1. AlCrCl6 in C2: r2SCAN+U+rVV10 nearest-neighbour bond length d(Al–Cl) 2.32 angstrom, nearest-neighbour bond length d(Cr–Cl) 2.35 angstrom
2. TaNi2TeSe2 in P21/m: r2SCAN+rVV10 ΔH_f -0.54 eV/atom
3. C₆H₁₀O₅ in P2₁, no. 4: r2SCAN+rVV10 per-atom electron population of the occupied C(2p) states 2.6, occupied C 2p band centre relative to the VBM -5.06 eV, per-atom electron population of the occupied H(1s) states 0.6, occupied H 1s band centre relative to the VBM -5.32 eV, per-atom electron population of the occupied O(2p) states 4.7, occupied O 2p band centre relative to the VBM -3.58 eV
4. Y2CuZnAs2O2 in P-4m2: r2SCAN meta-GGA calculated band gap E_g 0.00 eV
5. La₂Ag₅Zn₅ in Pmmm, no. 47: r2SCAN meta-GGA per-atom electron population of the occupied Zn(3d) states 10, Zn 3d-band center vs. E_F (occupied states) -7.55 eV
6. MgAm₂(BO₃)₂ in C2/m, no. 12: HSE06 hybrid DFT calculated band gap E_g 1.65 eV
7. NiGe₁₄Si₁₇ in Pm, no. 6: r2SCAN meta-GGA Drude plasma frequency 1.33 eV, rms Fermi velocity ⟨v_F²⟩^(1/2) 4.64 ×10⁵ m/s, product of resistivity and mean free path 150 ×10⁻¹⁶ Ω m², smallest principal plasma frequency 0.10 eV, max. plasma freq. 2.15 eV, ρλ along the most favorable axis 57.8 ×10⁻¹⁶ Ω m²
8. NbRh₃Zn₂ in Cmmm, no. 65: r2SCAN meta-GGA EFG V_zz (Nb) 2.19 ×10²¹ V/m², asymmetry parameter η of the Nb EFG tensor 0.35, magnitude of C_Q(Nb) 17.0 MHz, highest pure quadrupole resonance frequency of niobium 2.80 MHz
9. RbLiNpO₃ in Cmcm, no. 63: r2SCAN+U mean Bader effective charge Q_B of Rb 0.84 e, mean Bader effective charge Q_B of Li 0.87 e, mean Bader effective charge Q_B of Np 2.41 e, mean Bader effective charge Q_B of O -1.38 e
10. Mg4AuIn3 in P4/mmm: r2SCAN meta-GGA DOS at the Fermi level (SOC included) 0.37 per eV per atom
11. Hg₃OCl₄ in P2₁3, no. 198: r2SCAN meta-GGA calculated band gap E_g 1.93 eV
12. Rh₈Al in I4/mmm, no. 139: r2SCAN meta-GGA lightness (L*) 90, CIELAB a* -1, yellowness (b*) 3, CIELAB chroma 3
13. RbV₅S₈ in Cm, no. 8: r2SCAN meta-GGA mean Bader effective charge Q_B of Rb 0.83 e, mean Bader effective charge Q_B of V 1.51 e, mean Bader effective charge Q_B of S -1.05 e
14. YCu₂O₄ in C2/c, no. 15: r2SCAN shifted to the HSE06 gap static refractive index n(0) 2.60, high-frequency dielectric constant 6.76, 589 nm refractive index 3.67, static electronic birefringence 0.608, birefringence value (Δn) at λ = 589 nm 0.892, energy at which direct absorption first reaches 1 per micrometre 1.88 eV
15. Sr₂Ni₄Sn₃Ge in P4̄m2, no. 115, 119Sn Mössbauer spectrum: r2SCAN meta-GGA ⟨δ⟩ relative to CaSnO₃ or SnO₂ 1.81 mm/s
16. BaMnF₄ in I4/mcm, no. 140: HSE06 hybrid DFT calculated direct gap E_g^dir 4.77 eV
17. V₂FeRuSb₂ in Pm, no. 6: r2SCAN meta-GGA shear modulus μ 51.9 GPa, E-modulus 136 GPa, lateral contraction ratio ν 0.31, density 8.03 g cm⁻³, hydrostatic bulk modulus 117 GPa, A^U 0.29
18. C₁₄H₁₄Cl₂N₂O₄ in P1̄, no. 2: r2SCAN+rVV10 hole band mass in a direction inclined at 4° to [100] 1.1 m₀, effective mass of holes in the b direction 6.0 m₀
19. LaPt₂In₃ in P6/mmm, no. 191: r2SCAN meta-GGA nearest-neighbour bond length d(Pt–In) 2.80 angstrom, nearest-neighbour bond length d(La–Pt) 3.40 angstrom
20. BaCa₄Mg in P4/mmm, no. 123: r2SCAN meta-GGA spectral width of the indefinite-permittivity range 0.00 eV, mean interband ε″ (800–2500 nm) 28
21. K₄CuV₅O₁₅Cl in P4, no. 75: HSE06 hybrid DFT largest absolute integrated magnetization in any Cu atomic sphere 0.78 μ_B
22. RhIrGe₂ in Pmn2₁, no. 31: r2SCAN meta-GGA Fermi-level density of states 0.48 per eV per atom
23. TiF₃ in Cmmm, no. 65: r2SCAN+U shifted to the HSE06 gap refractive index along the a axis at 589 nm 1.51, index of refraction for b-polarized light (589 nm) 1.52, RI at 589 nm (along c) 1.51
24. MgHfAuZn in F4̄3m, no. 216: r2SCAN meta-GGA nearest-neighbour bond length d(Hf–Au) 2.85 angstrom, nearest-neighbour bond length d(Mg–Au) 2.85 angstrom, nearest-neighbour bond length d(Mg–Zn) 2.85 angstrom